{"formula": "cubic perovskite BaO3Zr", "case": "ε_biax = -1.6% in the (110) plane", "xc": "rigid-ion Morse (force field)", "energy relative to the unstrained cell [meV/atom]": 8.458, "mean in-plane stress, positive in tension [GPa]": -5.898}
{"formula": "GeNbSb", "sg": "P4/nmm", "case": "+3% [110] uniaxial strain", "xc": "AM05", "density of states within about 0.2 eV of the Fermi level [states/eV per atom]": 0.292}
{"formula": "Cd2Cr2O5", "sg": "Ima2", "xc": "r2SCAN", "net moment [μB/atom]": 0.67}
{"formula": "Hg4SeTe2S", "sg": "Aem2", "case": "-1.5% biaxial strain in the (001) plane", "xc": "PBEsol", "calculated band gap [eV]": 0.00}
{"formula": "Cl2Fe", "case": "freestanding sheet", "xc": "PBEsol", "mean distance to the nearest neighbour [Å]": 2.422, "height between the outermost atoms [Å]": 2.805, "lattice constant a [Å]": 3.421, "mean distance from the Fe site to its 6 nearest neighbours [Å]": 2.422}
{"formula": "Ba2O6SnTa", "sg": "P4/mmm", "xc": "SevenNet-0 (machine-learned potential)", "bulk modulus [GPa]": 95}
{"formula": "AlLuO3", "sg": "P3m1", "xc": "PBE+D3(BJ)", "mean electron mass [m_e]": 0.37}
{"formula": "ordered PbS0.25Se0.75", "sg": "Pmm2", "xc": "rev-vdW-DF2", "remark": "doubtful", "mean electron mass [m_e]": 0.14}
{"formula": "ordered Sn0.25Ge0.75Se", "case": "freestanding sheet, biaxial strain ε∥ = -1.6%", "xc": "HSE06@PBE", "remark": "doubtful", "ionization energy [eV]": 4.38}
{"formula": "Fe3Co2Ni7", "sg": "Pmm2", "xc": "PBEsol", "density of states within about 0.4 eV of the Fermi level [states/eV per atom]": 0.837, "spin polarisation near the Fermi level [%]": -50.79, "largest spin moment on one atom [μB]": 2.821}
{"formula": "ordered Cd0.75Hg0.25Te", "sg": "P-43m", "xc": "HSE06@PBE", "calculated band gap [eV]": 1.16, "measured": "Cd0.75Hg0.25Te (alloy, F-43m): optical gap = 1.15 eV (film, electrodeposited as x = 0.72, annealed at 300 C with Hg loss, optical absorption)"}
{"formula": "Fe3Nd3Sb7", "sg": "P6_3/m", "xc": "PBE", "remark": "4f levels left out", "calculated gap between filled and empty bands at the mesh's k-points, which can be wider than the band gap (0 if under 0.1 eV) [eV]": 0.00}
{"formula": "ZrS2", "case": "sheet, on the lattice of SnS2", "xc": "LDA", "mean distance to the nearest neighbour [Å]": 2.537, "height between the outermost atoms [Å]": 2.877, "mean distance from the Zr site to its 6 nearest neighbours [Å]": 2.537}
{"formula": "FeMnPdPt", "sg": "Cmmm", "case": "ε_biax = -1% in the (001) plane", "xc": "PBEsol", "net moment [μB/atom]": 1.78}
{"formula": "BaO2STi", "sg": "P4/mmm", "case": "fixed PbTiO2S cell", "xc": "r2SCAN", "mean electron mass [m_e]": 0.45}
{"formula": "ordered In0.2Ga0.8P", "sg": "I-4m2", "case": "fixed InGa4As5 cell", "xc": "r2SCAN", "hole mass (harmonic mean over directions) [m_e]": 0.169}
{"formula": "I2Te", "sg": "P4_2/mnm", "xc": "PBE+D3+SOC", "volume [Å³/atom]": 45.9}
{"formula": "ordered Hf0.5Ti0.5Cl4", "sg": "P2", "xc": "PBE+D3(BJ)", "remark": "doubtful", "mean electron mass [m_e]": 4.91}
{"formula": "MoRu2Co3", "sg": "P3m1", "xc": "PW91", "net moment [μB/atom]": 0.50}
{"formula": "cubic Cu2Se", "sg": "Fm-3m", "xc": "LDA", "energy of formation [eV/atom]": 0.03, "measured": "formation enthalpy = -55 kJ/mol, or -0.19 eV/atom (α cubic)"}
{"formula": "ordered W0.75Mo0.25Se2", "sg": "Imm2", "xc": "PBE", "hole mass (harmonic mean over directions) [m_e]": 0.831}
{"formula": "ordered W0.75Mo0.25SSe", "sg": "Pmm2", "case": "(010) plane strained biaxially by +2%, remaining dimensions unchanged", "xc": "GFN1-xTB (tight binding)", "energy relative to the unstrained cell [meV/atom]": 9.133, "mean in-plane stress, positive in tension [GPa]": 3.917}
{"formula": "MoSe4Ta", "sg": "P-6m2", "xc": "PBE+D3(BJ)", "resistivity times mean free path, ρλ (along c) [10⁻¹⁶ Ω m²]": 248.2}
{"formula": "Al2CS", "sg": "R-3m", "xc": "RPBE", "remark": "doubtful: it includes the strain energy of another functional's geometry", "energy of formation [eV/atom]": -0.35}